Q: What does r2SCAN give for CaIrGa6 (P4/mmm)?
A: The density of states within about 0.4 eV of the Fermi level is 0.308 states/eV per atom.

Q: What does rev-vdW-DF2 give for the (11-20) surface plane of Au2Nb (P6/mmm) (4.6 Å thick layer)?
A: The work function is 5.33 eV.

Task: estimate the r2SCAN result for Cu7Ag2 (Immm).
Answer: energy of formation 0.06 eV/atom

Task: estimate the HSE06+D3(BJ) result for HfSe3 (P21/m).
Answer: calculated widest gap near the Fermi level 0.695 eV and calculated gap between filled and empty levels 0.695 eV
As measured, HfSe3 (P21/m) has an optical gap of 1.02 eV (ZrSe3 type, diffuse reflectance spectroscopy).

Task: estimate the v2-sregTM result for a substitutional platinum impurity at the rhodium site (Pt_Rh) in NiRhCa2Ge2 (P-4m2) (1 in every 4 substituted).
Answer: density of states within about 0.4 eV of the Fermi level 0.764 states/eV per atom

Task: estimate the rev-vdW-DF2 result for TlPdLa (P31m).
Answer: density of states within about 0.4 eV of the Fermi level 0.641 states/eV per atom

Task: estimate the r2SCAN result for a substitutional sodium impurity at the hafnium site (Na_Hf) in tetragonal strontium hafnate (I4/mcm) (1 in every 6 substituted).
Answer: mean distance from the doped site to its 6 nearest neighbours 2.422 Å and change in volume per atom 1.405 %

Task: estimate the r2SCAN result for a neutral vacant zirconium site (Va_Zr) in ZrHf3N2 (C2/m) (36-atom simulation cell).
Answer: mean outward shift of the defect site's first shell of neighbours 0.103 Å and largest shift of a host atom 0.106 Å

Q: What does BEEF-vdW give for Au substituting for Ir in Hf3Ir2CuAl3 (P31m) (1 in 6)?
A: The substitution energy is 1.22 eV.

Task: estimate the r2SCAN result for Al2Ag2SO3 (C2).
Answer: hole mass (harmonic mean over directions) 1.892 m_e, shear modulus (Hill average) 27.80 GPa, Young's modulus (Hill average) 75.76 GPa, highest zone-centre vibration of the computed cell 877.0 cm⁻¹, Poisson's ratio (Hill average) 0.362 and longitudinal speed of sound in a polycrystal 5.082 km/s

Q: What does r2SCAN give for a substitutional tungsten impurity at the titanium site (W_Ti) in TiZrSe4 (P2/m) (1 in every 4 substituted)?
A: The density of states within about 0.4 eV of the Fermi level is 0.373 states/eV per atom.

Task: estimate the SevenNet-0 (machine-learned potential) result for a substitutional copper impurity at the tin site (Cu_Sn) in zinc tin antimonide (I-42d) (1 in every 8 substituted).
Answer: substitution energy 0.93 eV

Q: What does HSE06 give for Be3CuS4 (P-43m) (remark: doubtful: it includes the strain energy of another functional's geometry)?
A: The energy of formation is -0.83 eV/atom.

Q: What does TM give for a 2D sheet of SnZrHf2S8 (Pm) (1 layer thick)?
A: The electron affinity is 5.53 eV.

Task: estimate the PBEsol result for a neutral vacant lanthanum site (Va_La) (10-fold site) in Sn5La2 (P2/m) (supercell size: 28 atoms, chemical potential limit: La-rich).
Answer: defect formation energy 3.50 eV

Q: What does PBEsol give for HgSb2 (P-3m1)?
A: The density of states within about 0.4 eV of the Fermi level is 0.375 states/eV per atom.

Task: estimate the r2SCAN result for P substituting for S (site 1 of 3) in In2S3 (P-1) (1 in 18) (remark: doubtful).
Answer: net spin moment of the cell 0.998 μB

Q: What does r2SCAN+SOC give for the (110) surface plane of scandium monotelluride (P4/nmm) (11.3 Å thick layer) (remark: doubtful: it includes the strain energy of another functional's geometry)?
A: The surface energy is 0.36 J/m2.

Task: estimate the WC result for the (110) surface of YAgCuIn (F-43m) (9.5 Å film).
Answer: density of states within about 0.2 eV of the Fermi level 0.594 states/eV per atom

Task: estimate the SevenNet-0 (machine-learned potential) result for the (101) surface plane of AlPd2Y2 (P4/mbm) (11.7 Å thick layer).
Answer: surface energy 1.04 J/m2

Task: estimate the HSE06 result for WPt5Zn4 (P4/mmm).
Answer: calculated band gap 0.00 eV

Q: What does LDA give for a 2D sheet of ZnPbTe2 (R3m) (2-layer-thick film) (remark: doubtful)?
A: The ionization energy is 5.48 eV.

Q: What does r2SCAN+rVV10 give for a neutral aluminum-on-silver antisite (Al_Ag) (site 3 of 4) in Al7Ag4 (P1) (33-atom simulation cell)?
A: The density of states within about 0.4 eV of the Fermi level is 0.296 states/eV per atom.

Q: What does HSE06 give for CuPt3Ca3 (Cmcm)?
A: The density of states within about 0.4 eV of the Fermi level is 0.298 states/eV per atom.

Task: estimate the optB86b-vdW result for a 2D sheet of MoWSSe3 (P2/m) (1 layer thick) (remark: doubtful).
Answer: ionization energy 5.37 eV

Q: What does r2SCAN+rVV10 give for Fe2Ca2P2CN (Imma)?
A: The density of states within about 0.4 eV of the Fermi level is 0.265 states/eV per atom, the spin polarisation near the Fermi level is -3.28 %, the largest spin moment on one atom is 1.853 μB and the energy of mixing from CaFePN and CaFePC in the P4/nmm structure is -15.94 meV/atom.

Q: What does rSCAN give for a neutral Al vacancy (site 7 of 7) in Mg3Al13 (Amm2) (32-atom cell, Mg-rich) (remark: doubtful: it includes the strain energy of another functional's geometry)?
A: The defect formation energy is 0.90 eV.

Q: What does PET-OMat-S (machine-learned potential) give for a substitutional phosphorus impurity at the nitrogen site (P_N) (6-fold site) in VBa2N3 (Cmcm) (1 in every 18 substituted)?
A: The substitution energy is 1.13 eV.

Task: estimate the HSE06 result for GaAl3As2PBi (Cm).
Answer: energy of formation -0.40 eV/atom

Q: What does r2SCAN give for Pd7In (Fm-3m)?
A: The density of states within about 0.4 eV of the Fermi level is 1.142 states/eV per atom.

Task: estimate the HSE06 result for Rb2LiAlH6 (Fm-3m).
Answer: calculated smallest direct gap 3.779 eV

Task: estimate the HLE17 result for a neutral Sc vacancy (site 2 of 2) in Sc3GaAl2N6 (P-3m1) (48-atom cell) (remark: doubtful: the moment doesn't fit the electron count, so bands are partly filled on this k-mesh).
Answer: net spin moment of the cell 2.845 μB and largest spin moment on one atom 0.287 μB